P at an Al site of the [-111] Σ7 (321) symmetric tilt grain boundary in RuAl with the CsCl structure, areal solute density 1/1.00 nm⁻² | RPBE (remark: not checked against measurements) | impurity segregation energy at the most favourable site with respect to a substitutional lattice site in bulk RuAl (negative = exothermic) -0.57 eV